Simulation summary

* Ta2N (space group P-3m1, No. 164), randomly distributed substitutional C on N sites, concentration 9% on the nitrogen sublattice, 3.0 per 100 sites overall: DFT (PBEsol) density ρ 15.7 g/cm³, ΔV/V0 vs. the defect-free crystal with equal site count (uncertainty ≥ 0.5 percentage points) 0.2 %
* wurtzite-structure GaN containing 16.7 at.% zinc and 8.33 at.% niobium relative to total cations, no applied stress, one SQS realization with cell contents Ga36Zn8Nb4N48: r2SCAN+rVV10 density ρ 6.060 g/cm³, effective polar phonon frequency perpendicular to c 522 cm-1, effective IR-active phonon frequency for E ∥ c 497 cm-1
* Ce-substituted Hf0.5Zr0.5O2 (monoclinic, P21/c) with a Ce cation fraction of 12.5%, no applied stress, one SQS realization with cell contents Hf14Zr14Ce4O64: r2SCAN+rVV10 density ρ 7.789 g/cm³, ω_eff of the polar phonons 331 cm-1
* solid C15H30N3S6Sb (SMILES CCN(CC)C(=S)[S][Sb]([S]C(=S)N(CC)CC)[S]C(=S)N(CC)CC), molecular crystal, sp. gr. P21/c, Z_prim = 4, one ordered configuration of the disordered crystal: rev-vdW-DF2 mass density 1.583 g/cm³, cell edge length parallel to the unique axis 13.317 Å
* P21/c-ZrO2, fully relaxed cell: r2SCAN+rVV10 density ρ 5.839 g/cm³, ω_eff of the polar phonons 349 cm-1
* monoclinic (P21/c) HfO2 with In on 6.25% of the cation sites and compensating vacancies on 1.56% of the O sites, stress-free, one quasi-random Hf30In2O63 cell: r2SCAN+rVV10 density ρ 9.940 g/cm³, ω_eff of the polar phonons 344 cm-1
* wurtzite-structure AlN containing 4.17 at.% calcium and 4.17 at.% hafnium relative to total cations, no applied stress, one SQS realization with cell contents Al44Ca2Hf2N48: r2SCAN+rVV10 density ρ 3.686 g/cm³, effective polar phonon frequency perpendicular to c 651 cm-1, effective IR-active phonon frequency for E ∥ c 576 cm-1
* monoclinic (P21/c) HfO2 with Sc on 6.25% of the cation sites and compensating vacancies on 1.56% of the O sites, clamped to the polar phase's (001) plane at +1% biaxial strain, in its own lowest orientation, one quasi-random Hf30Sc2O63 cell: r2SCAN+rVV10 density ρ 9.729 g/cm³, ω_eff of the polar phonons 338 cm-1
* Hf0.5Zr0.5O2 in the tetragonal P42/nmc structure with Sr replacing 3.12% of the cations, charge-balanced by vacancies on 1.56% of the O sites, no applied stress, one SQS realization with cell contents Zr16Hf15SrO63: r2SCAN+rVV10 (remark: the tetragonal cell is distorted, and is tetragonal only on average; the atoms moved further after the cell was relaxed, which leaves some stress) density ρ 8.090 g/cm³, ω_eff of the polar phonons 228 cm-1
* Al6Re (space group Cmcm, No. 63), randomly distributed substitutional Al on Re sites, concentration 43% on the rhenium sublattice, 6.1 per 100 sites overall: DFT (PBEsol) (remark: the perfect host distorts too) density ρ 4.04 g/cm³, ΔV/V0 vs. the defect-free crystal with equal site count (uncertainty ≥ 0.5 percentage points) 2.3 %
* CoSi2 (space group Fm-3m, No. 225), randomly distributed substitutional Ge on Si sites, concentration 4% on the silicon sublattice, 2.9 per 100 sites overall: DFT (PBEsol) density ρ 5.24 g/cm³, ΔV/V0 vs. the defect-free crystal with equal site count (uncertainty ≥ 0.5 percentage points) 0.5 %
* t-phase (P42/nmc) ZrO2 with La and Gd dopants on 6.25% and 6.25% of the cation sites and compensating vacancies on 3.12% of the O sublattice, no applied stress, one SQS realization with cell contents Zr28La2Gd2O62: r2SCAN+rVV10 density ρ 6.245 g/cm³, ω_eff of the polar phonons 240 cm-1
* tetragonal (P42/nmc) HfO2 with Y on 6.25% of the cation sites and Nb on 6.25% of the cation sites, clamped to the polar phase's (001) plane at -2% biaxial strain, in its own lowest orientation, one quasi-random Hf28Y2Nb2O64 cell: r2SCAN+rVV10 (remark: the tetragonal cell is distorted, and is tetragonal only on average) density ρ 9.979 g/cm³, ω_eff of the polar phonons 228 cm-1
* polar orthorhombic (Pca21) Hf0.5Zr0.5O2 with Sr on 3.12% of the cation sites and compensating vacancies on 1.56% of the O sites, (111) film at +2% biaxial strain, one quasi-random Zr16Hf15SrO63 cell: r2SCAN+rVV10 density ρ 7.864 g/cm³, ω_eff of the polar phonons 281 cm-1
* WSi2 (space group I4/mmm, No. 139), randomly distributed substitutional C on Si sites, concentration 5% on the silicon sublattice, 3.2 per 100 sites overall: DFT (PBEsol) (remark: many defects may have changed form on relaxing) density ρ 9.98 g/cm³, ΔV/V0 vs. the defect-free crystal with equal site count (uncertainty ≥ 0.5 percentage points) -1.0 %
* wurtzite AlN with B on 4.17% of the cation sites, (0001) film at +2% biaxial strain, one quasi-random Al46B2N48 cell: r2SCAN+rVV10 density ρ 3.204 g/cm³, effective polar phonon frequency perpendicular to c 633 cm-1, effective IR-active phonon frequency for E ∥ c 602 cm-1